Simulation summary

Within GGA-PBE, intermetallic Na<sub>2</sub>AgSn (P6<sub>3</sub>/mmc) (+2.25% uniaxial strain along [0001]) is found to have a mean ε<sub>trans</sub> of -0.254 %.
Within r²SCAN, PtZnSeTe (P4/mmm) (+2.4% uniaxial strain along [110]) is found to have a mean ε<sub>trans</sub> of -0.478 %.
Sr<sub>2</sub>NbTiO<sub>6</sub> (strontium niobium titanium oxide) (P4/mmm) (-1.6% uniaxial strain along [001]) was studied in GGA-PBE, where its mean ε<sub>trans</sub> equals 0.342 %.
Within GGA-PBEsol, HfZnO<sub>3</sub> (hafnium zinc oxide) (R32) (+1.5% uniaxial strain along [0001]) is found to have a mean ε<sub>trans</sub> of -0.394 %.
intermetallic RuIn<sub>3</sub> (P4<sub>2</sub>/mnm) (+1.5% uniaxial strain along [001]) was studied in r²SCAN, where its mean ε<sub>trans</sub> equals -0.438 %.
LiFeN (P63mc) (+1.5% uniaxial strain along [0001]) was studied in GGA-PBEsol, where its mean ε<sub>trans</sub> equals -0.113 %.
NbSiC2 (P63mc) (-1.6% uniaxial strain along [11-20]) was studied in GGA-PBE, where its mean ε<sub>trans</sub> equals 0.386 %.
Within r²SCAN, calcite-type SrCO<sub>3</sub> (+3% uniaxial strain along [1-100]) is found to have a mean ε<sub>trans</sub> of -1.322 %.
YScAlN<sub>3</sub> (yttrium scandium aluminum nitride) (P3m1) (+2.4% uniaxial strain along [1-100]) was studied in LDA, where its mean ε<sub>trans</sub> equals -0.577 %.
intermetallic Na<sub>2</sub>MgCd (P6<sub>3</sub>/mmc) (+1.5% uniaxial strain along [1-100]) was studied in LDA, where its mean ε<sub>trans</sub> equals -0.509 %.
Within GGA-PBE, rutile SnO<sub>2</sub> (P4<sub>2</sub>/mnm) (+0.75% uniaxial strain along [001]) is found to have a mean ε<sub>trans</sub> of -0.272 %.
W<sub>2</sub>TiReS<sub>8</sub> (tungsten titanium rhenium sulfide) (P3m1) (-2% uniaxial strain along [11-20]) was studied in PBE+D3(BJ), where its mean ε<sub>trans</sub> equals 0.427 %.
Within GGA-PBEsol, ScInAl<sub>2</sub>N<sub>4</sub> (scandium indium aluminum nitride) (I-4) (-2.4% uniaxial strain along [001]) is found to have a mean ε<sub>trans</sub> of 0.947 %.
Within GGA-PBE, SnSiGe<sub>2</sub> (P3m1) (+2.4% uniaxial strain along [11-20]) is found to have a mean ε<sub>trans</sub> of -0.499 %.
Within GGA-PBE, CsRbHfF<sub>6</sub> (cesium rubidium hafnium fluoride) (P3m1) (+2% uniaxial strain along [11-20]) is found to have a mean ε<sub>trans</sub> of -0.599 %.
Within GGA-PBE, Zn<sub>4</sub>SeTe<sub>3</sub> (R3m) (-1.5% uniaxial strain along [0001]) is found to have a mean ε<sub>trans</sub> of 0.352 %.
CrSi<sub>2</sub> (chromium silicide) (P6<sub>4</sub>22) (-1.2% uniaxial strain along [0001]) was studied in GGA-PBEsol, where its mean ε<sub>trans</sub> equals 0.271 %.
Cs<sub>4</sub>SnPI<sub>3</sub> (P-6m2) (+1.5% uniaxial strain along [0001]) was studied in GGA-PBE, where its mean ε<sub>trans</sub> equals -0.391 %.
WMoSe<sub>3</sub>Te (P3m1) (-3% uniaxial strain along [1-100]) was studied in rev-vdW-DF2, where its mean ε<sub>trans</sub> equals 0.613 %.
ScBiAl<sub>2</sub>O<sub>6</sub> (scandium bismuth aluminum oxide) (R3) (+0.8% uniaxial strain along [1-100]) was studied in GGA-PBE, where its mean ε<sub>trans</sub> equals -0.226 %.
Within GGA-PBE, PbRe2O6 (R-3m) (-1.2% uniaxial strain along [0001]) is found to have a mean ε<sub>trans</sub> of -0.033 %.
InAlP<sub>2</sub> (indium aluminum phosphide) (R3m) (-2.4% uniaxial strain along [11-20]) was studied in r²SCAN, where its mean ε<sub>trans</sub> equals 0.616 %.
intermetallic Ru<sub>4</sub>Pt<sub>2</sub>NiAl<sub>7</sub> (P4mm) (-1.2% uniaxial strain along [110]) was studied in r²SCAN, where its mean ε<sub>trans</sub> equals 0.309 %.
Ga<sub>2</sub>PAs (P3m1) (+1.6% uniaxial strain along [0001]) was studied in LDA, where its mean ε<sub>trans</sub> equals -0.250 %.